Simulation summary

formula & system & functional & remark & result \\
\hline
hydroxylated (0001) surface of hexagonal La2O3 with 10.0 OH groups per nm² & reaction OH* + aniline → NHPh* + H2O, at a gas pressure of 10 Pa, in a 1.20 nm² simulation cell & transition-state theory on optB88-vdW//r²SCAN+rVV10 & r2SCAN+rVV10 missed its lab check on sticking probabilities; includes a rearrangement of the surface; the slab has a lower form; the surface has many forms, and lower ones may exist & log10 of the site-normalized net reaction rate in s⁻¹ at 150 °C, with competing channels neglected -3.7; log10 of the site-normalized net reaction rate in s⁻¹ at 250 °C, with competing channels neglected -2.4; log10 of the site-normalized net reaction rate in s⁻¹ at 350 °C, with competing channels neglected -1.6; log10 of the site-normalized net reaction rate in s⁻¹ at 450 °C, with competing channels neglected -0.9 \\
bare Ru(0001) & F atom (bonded to Mo, and to Ru of the surface; F-Mo 1.98 Å, F-surface Ru 2.15 Å; one of 3 alike) of intact adsorbed MoF6, coverage 0.99 per nm² & r²SCAN on r²SCAN+rVV10 geometries & at best metastable, as a reacted form is lower & F Bader charge (ground state) -0.61 e; Bader charge of F with the core hole (hole charge included) -0.02 e; screening electrons gained by the adsorbate with the core hole (Bader count, which overstates charge transfer) 0.63 \\
reaction 7/3 AlH3(N(CH3)3)(g) + 1/3 [CuI]3(g) → CuAl2(s) + 1/3 AlI3(g) + 7/3 N(CH3)3(g) + 7/2 H2(g) & - & r²SCAN+rVV10//rev-vdW-DF2 & this method missed its lab check, putting depositions too far uphill & reaction energy from total electronic energies -1.33 eV; thermodynamic driving force as ΔG of reaction at 200 °C, each gas at 1 bar -3.39 eV; thermodynamic driving force as ΔG of reaction at 300 °C, each gas at 1 bar -3.78 eV; thermodynamic driving force as ΔG of reaction at 400 °C, each gas at 1 bar -4.19 eV \\
gas-phase ion-pair formation e⁻ + SnMe3(NEt2) → SnMe3⁻ + NEt2⁺ (rearranged) + e⁻ & - & r²SCAN-D4//ωB97X-D3(BJ) & not checked against measurements & minimum energy thermochemically required for the reaction at 0 K 6.13 eV \\
(Mg, Ti)-codoped w-GaN with Mg on 16.7% and Ti on 16.7% of cation sites & (0001) film, biaxial strain ε = 0%, one Ga32Mg8Ti8N48 quasirandom cell, no domain walls & LDA & not checked against measurements & piezoelectric stress coefficient e33 1.23 C m⁻²; piezoelectric stress coefficient e31 -0.48 C m⁻²; piezoelectric stress coefficient e15 -0.26 C m⁻²; substrate-clamped piezoelectric coefficient (e31,f) -0.97 C m⁻² \\
β-Si3N4(0001) with NH2 and NH coverages of 6.0 and 6.0 nm⁻² & band of the antisymmetric N-H stretch of weakly hydrogen-bonded NH2 bonded to Si (2 modes per cell) at the reacting site before the step N-H* + SiMe2(NMe2)2 → N-SiMe2(NMe2)* + HNMe2, 1.5 nm² per periodic cell & rev-vdW-DF2 & not checked against measurements & infrared band strength per cell for out-of-plane polarisation 7.2 km/mol \\
*CH2CHNH2 → *CH2CHNH + *H on the Al/Ni-terminated NiAl(110) facet & - & rev-vdW-DF2 & not checked against measurements & ΔE_rxn (species adsorbed separately) -0.17 eV \\
gas-phase dissociative electron attachment e⁻ + CF2=CH → CF2⁻ + CH & parent molecule: 2,2-difluorovinyl radical & r²SCAN-D4//ωB97X-D3(BJ) & not checked against measurements & minimum energy thermochemically required for the reaction at 0 K 4.95 eV \\